DFT results

| compound | system | functional | remark | vertical level above valence band of amorphous InGaZn4O7 (charge 0 to +1) [eV] | relaxation energy after the vertical transition (charge 0 to +1) [eV] | mass-weighted displacement ΔQ between the charge states (+1/0) [amu^½ Å] |
|---|---|---|---|---|---|---|
| an O vacancy near the interface of amorphous HfO2 on amorphous InGaZn4O7 | 3.1 Å into the amorphous HfO2 from interface 2, at a site bonded to 3 Hf + 1 Zn | HSE06 | one site in one model; one charge is only metastable; this method missed its lab check; includes rebonding | 2.06 | 1.55 | 6.7 |